Computed values

Within rev-vdW-DF2, Ge₂Bi₂Te₅ in R3m is found to have a theoretical Eg^dir of 0.349 eV.
Si2N2O in Cmc21 was studied in DFT (PBE) (remark: without LO-TO splitting), where its ω_max(Γ) equals 1041 cm⁻¹.